Compound  System  Method  Remark  Result
S segregant at the coincidence interface between Rh(111) and β-Si3N4(0001)  most stable interstitial site, one solute atom per 1.56 nm², matched at 25:3 surface cells, rotated by 30°, Si3N4 strained by 2% and 2%  r²SCAN  not checked against measurements; an idealized interface, with no sites tried inside the Si3N4  ΔE_seg (bulk Rh substitutional reference, negative = exothermic segregation) -0.76 eV
Ni at the coincidence interface of Rh(111) with O-terminated α-quartz SiO2(0001)  one solute atom per 0.81 nm², matched at 13:4 surface cells, rotated by 13.9°, SiO2 strained by -1.5% and -1.5%  GGA-PBEsol  not checked against measurements; an idealized interface, with no sites tried inside the SiO2  min E_seg vs. substitutional solute in bulk Rh (E_seg < 0: segregation favored) -0.16 eV
fcc Rh Σ9 (221)[1-10] symmetrical tilt grain boundary with W impurity  substituting on the most compressed Rh site, one solute atom per 0.87 nm²  r²SCAN  this method missed its lab check  ΔE_seg (bulk Rh substitutional reference, negative = exothermic segregation) 0.07 eV
Mn at the coincidence-lattice interface between Rh(111) and Si-terminated 3C-SiC(111)  one solute atom per 0.75 nm², matched at 4:3 surface cells, rotated by 30°, SiC strained by 0.7% and 0.7%  r²SCAN  not checked against measurements; an idealized interface, with no sites tried inside the SiC  min E_seg vs. substitutional solute in bulk Rh (E_seg < 0: segregation favored) -0.18 eV
interfacial Ru in the Rh(111)/Ti-TiN(111) coincidence interface (Ti-terminated TiN)  substituting on the most open Rh site, one solute atom per 1.00 nm², matched at 16:13 surface cells, rotated by 13.9°, TiN strained by -0.4% and -0.4%  r²SCAN  not checked against measurements; an idealized interface, with no sites tried inside the TiN  ΔE_seg (bulk Rh substitutional reference, negative = exothermic segregation) 0.34 eV
interfacial Ni in the Rh(111)/Al2O3(0001) coincidence interface (alpha polymorph of Al2O3, Al-terminated)  one solute atom per 0.75 nm², matched at 3:1 surface cells, rotated by 30°, Al2O3 strained by -2.2% and -2.2%  GGA-PBEsol  not checked against measurements; an idealized interface, with no sites tried inside the Al2O3; the cell's two interfaces act on each other across the thin layer  min E_seg vs. substitutional solute in bulk Rh (E_seg < 0: segregation favored) -0.17 eV
coherent Rh(111)/Ru(0001) interface doped with Mn  one solute atom per 0.75 nm², matched at 1:1 surface cells, rotated by 0°, Ru strained by -0.6% and -0.6%  GGA-PBEsol  not checked against measurements; an idealized interface, with no sites tried inside the Ru  min E_seg vs. substitutional solute in bulk Rh (E_seg < 0: segregation favored) 0.04 eV